Calculated properties

compound, symmetry, method, result
TlAgTe, "P4/nmm, tetragonal", rMS-RPBEl, directional harmonic mean hole mass ⟨1/m_h*⟩⁻¹ 0.420 mₑ
Ga2Al5As4Sb3, R3m, HSE, formation energy per atom -0.42 eV/atom